[r²SCAN] HoCoGe3 (I4mm): modulus of elasticity in shear = 52 GPa, Young's modulus E = 135 GPa
[r2SCAN+rVV10] TaW (Cmmm, no. 65): modulus of elasticity in shear = 80 GPa, Young's modulus E = 218 GPa
[r²SCAN] Ni₃PdSi₄ (P2₁/m, no. 11): modulus of elasticity in shear = 81 GPa, Young's modulus E = 211 GPa
[r²SCAN] HfZr2C2 (C2/c): modulus of elasticity in shear = 116 GPa, Young's modulus E = 284 GPa
[r2SCAN+rVV10] luzonite-type In₀.₇₅Ga₀.₂₅As (P4̄3m, no. 215): modulus of elasticity in shear = 32 GPa, Young's modulus E = 82 GPa
[r²SCAN] CdBeTe₂ (I4̄2d, no. 122): modulus of elasticity in shear = 24 GPa, Young's modulus E = 63 GPa
[GGA-PBEsol] TaMoN (P4/nmm): modulus of elasticity in shear = 185 GPa, Young's modulus E = 466 GPa
[r²SCAN] CeZr₇O₁₆ (P4̄m2, no. 115): modulus of elasticity in shear = 66 GPa, Young's modulus E = 177 GPa
[r²SCAN] Sr₃Ir₂O₉ (R3̄c, no. 167): modulus of elasticity in shear = 20 GPa, Young's modulus E = 55 GPa
[r²SCAN] PaV3O6 (R3): modulus of elasticity in shear = 68 GPa, Young's modulus E = 180 GPa
[r²SCAN] Ni₉SiSb₂ (P4/mmm, no. 123): modulus of elasticity in shear = 82 GPa, Young's modulus E = 217 GPa
[r²SCAN] Ta2Nb2C3 (R-3m): modulus of elasticity in shear = 161 GPa, Young's modulus E = 405 GPa
[GGA-PBEsol] Co₂Ni₃ (I4/mmm, no. 139): modulus of elasticity in shear = 123 GPa, Young's modulus E = 313 GPa [experimental value: Co0.4Ni0.6 (alloy, Fm-3m): Young's modulus = 199.07 GPa (film, electrodeposited)]
[r²SCAN] Y₂CuGe₄O₁₂ (P1̄, no. 2): modulus of elasticity in shear = 43 GPa, Young's modulus E = 114 GPa
[r2SCAN+rVV10] CaY3Se4 (I4/mmm): modulus of elasticity in shear = 43 GPa, Young's modulus E = 109 GPa
[r²SCAN] AuScO₂ (P6₃/mmc, no. 194): modulus of elasticity in shear = 44 GPa, Young's modulus E = 121 GPa
[r²SCAN] ScInO₃ (R3̄, no. 148): modulus of elasticity in shear = 77 GPa, Young's modulus E = 204 GPa
[r2SCAN+rVV10] RhTh₃Te₂ (C2/m, no. 12): modulus of elasticity in shear = 33 GPa, Young's modulus E = 86 GPa
[r2SCAN+U] CuCdVO₄ (Cmcm, no. 63): modulus of elasticity in shear = 36 GPa, Young's modulus E = 99 GPa
[r²SCAN] Fe₇Ni (Im3̄m, no. 229): modulus of elasticity in shear = 91 GPa, Young's modulus E = 235 GPa
[r2SCAN+U] Mg₃FeSi₂O₈ (Pmc2₁, no. 26): modulus of elasticity in shear = 73 GPa, Young's modulus E = 185 GPa
[r²SCAN] Ba₂B₄Se₁₃ (P2₁/c, no. 14): modulus of elasticity in shear = 12 GPa, Young's modulus E = 31 GPa
[r2SCAN+U] Na2Cu5Si4O14 (P-1): modulus of elasticity in shear = 42 GPa, Young's modulus E = 104 GPa
[r²SCAN] Hf₃Co₈Ga (R3m, no. 160): modulus of elasticity in shear = 57 GPa, Young's modulus E = 154 GPa